DFT results

formula; case; theory; remark; solution energy (hexagonal La2O3 consumed, monoclinic HfO2 formed) [eV per La]; change in vacuum-level offset upon doping (face nearer the dopants minus far face) [eV]
freestanding (100)-oriented HfO2 thin film 6 cation layers thick, cut from the ferroelectric orthorhombic Pca2_1 phase; 2 La_Hf (2nd cation layer) + 1 V_O per 1×2 cell, cell area 51 Å², clean slab, polar axis ∥ [001]; PBEsol on r2SCAN+rVV10 geometries; "not checked against measurements; includes a move of the O vacancy to the surface"; 0.395; -0.09